PBEsol run on PbSnSeTe in P4mm, #99, under uniaxial strain of +1.5% in the [001] direction (remark: doubtful: the gap is so narrow that the bands may be crossed or inverted) finished: theoretical minimum direct band gap = 0.133 eV
DSH run on Ca₂H₃Br in P3̄m1, #164, [0001] axis strained by +1.6%, remaining dimensions unchanged finished: theoretical minimum direct band gap = 3.512 eV
HSE06 run on Hf₂TiSiO₈ in Cmm2, #35, -3% (001) biaxial strain finished: theoretical minimum direct band gap = 3.904 eV
HISS+SOC run on MgCd₂Te₃ in C2, #5, strained +4.5% in shear between [100] and [010] finished: theoretical minimum direct band gap = 1.771 eV, hole conductivity effective mass (directional harmonic mean) = 0.377 m_0